Simulation summary

Li2Ta5Os3Ir3Al2Sn3 [No. 5] was studied in DFT-r2SCAN, where its crystal density equals 13.73 g/cm3, its decomposition energy ΔEd (compound minus competing phases) equals 113 meV atom⁻¹ and its E_coh equals 6.37 eV/atom.
KNaNb2Te4 [No. 11] was studied in r²SCAN+rVV10, where its crystal density equals 5.92 g/cm3, its decomposition energy ΔEd (compound minus competing phases) equals 58 meV atom⁻¹, its E_coh equals 3.96 eV/atom and its density of states at the Fermi level equals 0.27 per eV per atom.
InAlO3 [No. 194] was studied in DFT-r2SCAN, where its crystal density equals 5.81 g/cm3, its decomposition energy ΔEd (compound minus competing phases) equals 33 meV atom⁻¹ and its E_coh equals 5.44 eV/atom.
InTe [P63/mmc] was studied in DFT-r2SCAN, where its crystal density equals 5.37 g/cm3, its decomposition energy ΔEd (compound minus competing phases) equals -53 meV atom⁻¹ and its E_coh equals 2.81 eV/atom. Measurements on InTe (I4/mcm) find a density of 6.29 g/cm³ (298 K).
ScHf3ZrC2N3 [No. 65] was studied in DFT-r2SCAN, where its crystal density equals 10.21 g/cm3, its decomposition energy ΔEd (compound minus competing phases) equals 17 meV atom⁻¹, its E_coh equals 7.55 eV/atom and its density of states at the Fermi level equals 0.20 per eV per atom.
Ir4SnSb3 [No. 146] was studied in DFT-r2SCAN, where its crystal density equals 13.92 g/cm3, its decomposition energy ΔEd (compound minus competing phases) equals 307 meV atom⁻¹, its E_coh equals 4.92 eV/atom and its density of states at the Fermi level equals 0.43 per eV per atom.
YbHf6O10N2 [No. 1] was studied in DFT-r2SCAN, where its crystal density equals 10.26 g/cm3, its decomposition energy ΔEd (compound minus competing phases) equals 38 meV atom⁻¹ and its E_coh equals 7.49 eV/atom.
Ni5Ge2 [No. 65] was studied in DFT-r2SCAN, where its crystal density equals 9.25 g/cm3, its E_coh equals 4.65 eV/atom and its density of states at the Fermi level equals 0.336 per eV per atom.
AlTcSi23O47 [P1] was studied in DFT-r2SCAN, where its crystal density equals 2.73 g/cm3 and its E_coh equals 6.38 eV/atom.
Within r²SCAN+rVV10, GaAl6Sb7 [No. 173] is found to have a crystal density of 4.42 g/cm3, a decomposition energy ΔEd (compound minus competing phases) of 9 meV atom⁻¹ and an E_coh of 3.44 eV/atom.
Within DFT-r2SCAN, Hf5NbSi10As2 [No. 11] is found to have a crystal density of 7.94 g/cm3, a decomposition energy ΔEd (compound minus competing phases) of 24 meV atom⁻¹, an E_coh of 5.64 eV/atom and a density of states at the Fermi level of 0.16 per eV per atom.
Within DFT-r2SCAN, Zr6Zn7Al13 [No. 65] is found to have a crystal density of 5.19 g/cm3, a decomposition energy ΔEd (compound minus competing phases) of 33 meV atom⁻¹, an E_coh of 3.95 eV/atom and a density of states at the Fermi level of 0.28 per eV per atom.
Within DFT-r2SCAN, ThCuAsO [No. 129] is found to have a crystal density of 9.66 g/cm3, a decomposition energy ΔEd (compound minus competing phases) of -61 meV atom⁻¹, an E_coh of 6.00 eV/atom and a density of states at the Fermi level of 0.03 per eV per atom.
Within DFT-r2SCAN, MnFe3Ga2 [No. 15] is found to have a crystal density of 7.97 g/cm3, a decomposition energy ΔEd (compound minus competing phases) of 76 meV atom⁻¹, an E_coh of 3.90 eV/atom and a density of states at the Fermi level of 0.38 per eV per atom.
CaCdO2 [No. 141] was studied in DFT-r2SCAN, where its crystal density equals 5.74 g/cm3, its decomposition energy ΔEd (compound minus competing phases) equals -1 meV atom⁻¹ and its E_coh equals 4.45 eV/atom.
Ta28O33 [No. 38] was studied in DFT-r2SCAN, where its crystal density equals 12.39 g/cm3, its decomposition energy ΔEd (compound minus competing phases) equals 83 meV atom⁻¹, its E_coh equals 7.47 eV/atom and its density of states at the Fermi level equals 0.22 per eV per atom.
Na8Au2Te5Cl30 [No. 2] was studied in r²SCAN+rVV10, where its crystal density equals 3.18 g/cm3 and its E_coh equals 2.73 eV/atom.
Within r²SCAN+rVV10, BaSr2Ge4Se [I4/mcm] is found to have a crystal density of 5.00 g/cm3, a decomposition energy ΔEd (compound minus competing phases) of 15 meV atom⁻¹ and an E_coh of 4.18 eV/atom.
CsCdBi [No. 129] was studied in r²SCAN+rVV10, where its crystal density equals 6.64 g/cm3, its E_coh equals 2.00 eV/atom and its density of states at the Fermi level equals 0.118 per eV per atom.
Within DFT-r2SCAN, BaSnGe3O9 [P-6c2] is found to have a crystal density of 4.78 g/cm3, a decomposition energy ΔEd (compound minus competing phases) of 10 meV atom⁻¹ and an E_coh of 5.08 eV/atom.
Within DFT-r2SCAN, Ca2Au9Zn2Sn [No. 21] is found to have a crystal density of 12.94 g/cm3, a decomposition energy ΔEd (compound minus competing phases) of 33 meV atom⁻¹, an E_coh of 3.37 eV/atom and a density of states at the Fermi level of 0.38 per eV per atom.
Ag5Pb3Zn8In(AsO4)12 [C2] was studied in DFT-r2SCAN, where its crystal density equals 5.77 g/cm3, its decomposition energy ΔEd (compound minus competing phases) equals 23 meV atom⁻¹ and its E_coh equals 3.99 eV/atom.
Within DFT-r2SCAN, ScMgPd2 [No. 225] is found to have a crystal density of 6.95 g/cm3, a decomposition energy ΔEd (compound minus competing phases) of -5 meV atom⁻¹, an E_coh of 4.32 eV/atom and a density of states at the Fermi level of 0.57 per eV per atom.
Within r²SCAN+rVV10, CaY7Si8Te24 [No. 149] is found to have a crystal density of 4.98 g/cm3, a decomposition energy ΔEd (compound minus competing phases) of 28 meV atom⁻¹, an E_coh of 4.15 eV/atom and a density of states at the Fermi level of 0.31 per eV per atom.